With HSE06, we obtain for a neutral Hf vacancy in a sheet of Hf2SnS6 (36-atom cell) a thickness between the outermost atoms of 4.005 Å, an average nearest-neighbor outward relaxation at the defect site of -0.261 Å and a greatest distance moved by any host atom of 0.770 Å. With PBE0, we obtain for Mg3CaF8 (Immm) a θD from elastic constants of 526.6 K. Calculations on the neutral point defect Va(Si) (site 2 of 7) in SnSi7C2 (Cm) (30-atom supercell, referenced to the pure elements) with rev-vdW-DF2 (remark: doubtful: it includes the strain energy of another functional's geometry) yield a defect formation energy of 2.11 eV. With r2SCAN, we obtain for a (11-20)-oriented surface of PdVS2 (P-6m2) (4.6 Å thick film) a work function φ of 4.83 eV.